{"formula": "Mg4ZrSnO8", "sg": "P2/m", "xc": "PBEsol", "remark": "doubtful", "hole effective mass mh* harmonically averaged over directions [m_0]": 1.449}
{"formula": "Al₃As₂P", "sg": "Imm2", "xc": "r2SCAN", "hole effective mass mh* harmonically averaged over directions [m_0]": 0.299}
{"formula": "Lu₄C₃", "sg": "I4̄3d", "xc": "r2SCAN", "hole effective mass mh* harmonically averaged over directions [m_0]": 0.185}
{"formula": "AgSeO₃", "sg": "P2₁/m", "xc": "HSEsol", "remark": "doubtful", "hole effective mass mh* harmonically averaged over directions [m_0]": 2.503}
{"formula": "NaSrP", "sg": "F4̄3m", "xc": "PBEsol", "remark": "doubtful", "hole effective mass mh* harmonically averaged over directions [m_0]": 1.206}
{"formula": "Zn₃CdC₄N₈", "sg": "R3̄m", "xc": "AM05", "hole effective mass mh* harmonically averaged over directions [m_0]": 0.769}
{"formula": "SrBaNI", "sg": "P63mc", "xc": "r2SCAN", "remark": "doubtful", "hole effective mass mh* harmonically averaged over directions [m_0]": 6.695}
{"formula": "Sc2InAl2N5", "sg": "R-3m", "xc": "PBEsol", "hole effective mass mh* harmonically averaged over directions [m_0]": 0.614, "Voigt–Reuss–Hill shear modulus [GPa]": 148.7, "isotropic Young's modulus in the Voigt–Reuss–Hill (VRH) scheme [GPa]": 364.3, "single-crystal elastic constant C11 [GPa]": 434.4, "single-crystal elastic constant C12 [GPa]": 127.7}
{"formula": "Ag₃CuCl₄", "sg": "I4̄2m", "xc": "PBEsol", "hole effective mass mh* harmonically averaged over directions [m_0]": 0.744}
{"formula": "Mg₃NCl₂I", "sg": "Pm", "xc": "HSE06", "remark": "doubtful", "hole effective mass mh* harmonically averaged over directions [m_0]": 0.654}
{"formula": "Si7Ge5P16", "sg": "P1", "xc": "r2SCAN+D3(BJ)-ATM", "remark": "doubtful", "hole effective mass mh* harmonically averaged over directions [m_0]": 1.698}
{"formula": "SrSe₃", "sg": "Pc", "xc": "rev-vdW-DF2", "hole effective mass mh* harmonically averaged over directions [m_0]": 0.142}
{"formula": "Te₂As₂S", "sg": "R3̄m", "xc": "LDA (VWN)", "remark": "doubtful", "hole effective mass mh* harmonically averaged over directions [m_0]": 0.337}
{"formula": "MgZn₆Se₇", "sg": "R3m", "xc": "r2SCAN", "hole effective mass mh* harmonically averaged over directions [m_0]": 0.360}
{"formula": "NaCaLaBr₆", "sg": "P3", "xc": "TASK", "remark": "doubtful", "hole effective mass mh* harmonically averaged over directions [m_0]": 2.611}
{"formula": "CsPdCl₃", "sg": "C2/m", "xc": "LDA", "hole effective mass mh* harmonically averaged over directions [m_0]": 2.297}
{"formula": "Zn₂Ge₂P₃Bi", "sg": "C2", "xc": "r2SCAN", "hole effective mass mh* harmonically averaged over directions [m_0]": 0.206}
{"formula": "RbNaPtF₆", "sg": "P312", "xc": "SOGGA", "remark": "doubtful", "hole effective mass mh* harmonically averaged over directions [m_0]": 8.196}
{"formula": "Mg₃ZnSe₃Te", "sg": "Cm", "xc": "r2SCAN", "remark": "doubtful", "hole effective mass mh* harmonically averaged over directions [m_0]": 0.507}
{"formula": "CsRbLi₂Hg₂Te₄", "sg": "Cmm2", "xc": "PBEsol", "hole effective mass mh* harmonically averaged over directions [m_0]": 1.138, "Voigt–Reuss–Hill shear modulus [GPa]": 6.96, "isotropic Young's modulus in the Voigt–Reuss–Hill (VRH) scheme [GPa]": 18.17, "highest phonon frequency at q = 0 for the cell used in the calculation [1/cm]": 319.2, "formation energy referenced to the Cmme phases of CsLiHgTe₂ and RbLiHgTe₂ [meV/atom]": 1.173, "ν_VRH": 0.306}
{"formula": "lithium hafnium chloride (Li₂HfCl₆)", "sg": "R3̄", "xc": "r2SCAN+D3(BJ)", "hole effective mass mh* harmonically averaged over directions [m_0]": 1.460}
{"formula": "SnZnS₂", "sg": "P6₃mc", "xc": "r2SCAN+rVV10", "hole effective mass mh* harmonically averaged over directions [m_0]": 0.508}
{"formula": "Sc₃InGaN₅", "sg": "Imm2", "xc": "TASK", "remark": "doubtful", "hole effective mass mh* harmonically averaged over directions [m_0]": 0.477}
{"formula": "Mg₂LiAlSe₄", "sg": "Cm", "xc": "mTASK", "remark": "doubtful", "hole effective mass mh* harmonically averaged over directions [m_0]": 1.292}
{"formula": "Ba₂PdO₄", "sg": "Cmmm", "xc": "SCAN+rVV10", "hole effective mass mh* harmonically averaged over directions [m_0]": 1.153}
{"formula": "CdMg₂Zn₂S₂Te₃", "sg": "Cm", "xc": "r2SCAN", "remark": "doubtful", "hole effective mass mh* harmonically averaged over directions [m_0]": 0.381}
{"formula": "ordered Mg₀.₅Zn₀.₅O", "sg": "R3m", "case": "+2% biaxial strain in the (0001) plane", "xc": "GLLB-SC", "remark": "doubtful", "hole effective mass mh* harmonically averaged over directions [m_0]": 0.875}
{"formula": "Ga₃VO₇", "sg": "R3m", "xc": "mTASK", "hole effective mass mh* harmonically averaged over directions [m_0]": 2.037}
{"formula": "Na₂YInO₄", "sg": "P2/m", "xc": "r2SCAN+D3(BJ)", "remark": "doubtful", "hole effective mass mh* harmonically averaged over directions [m_0]": 1.397}
{"formula": "InGaAlP₃", "sg": "Cm", "xc": "r2SCAN", "hole effective mass mh* harmonically averaged over directions [m_0]": 0.289}
{"formula": "Na₃H₂F", "sg": "P3̄m1", "xc": "PBEsol+D3(BJ)", "remark": "doubtful", "hole effective mass mh* harmonically averaged over directions [m_0]": 2.108}
{"formula": "cesium pentafluoroaluminate (Cs₂AlF₅)", "sg": "P4/mmm", "xc": "PBEsol", "hole effective mass mh* harmonically averaged over directions [m_0]": 3.979, "Voigt–Reuss–Hill shear modulus [GPa]": 15.56, "isotropic Young's modulus in the Voigt–Reuss–Hill (VRH) scheme [GPa]": 39.26, "single-crystal elastic constant C11 [GPa]": 48.38, "single-crystal elastic constant C12 [GPa]": 5.73}